Crystal & Case & Theory & no. of H-bonds accepted from outer H₂O \\
\hline
[VO(C4H4O6)(OH)(H2O)2] in water & octahedral, singlet, ligand bound by 1 alcohol O and 1 carboxyl O, protonated at alcohol O and carboxyl O; ligand, in any protonation state: L-tartrate & B3LYP-D4/C-PCM with 12 explicit outer waters & 5 \\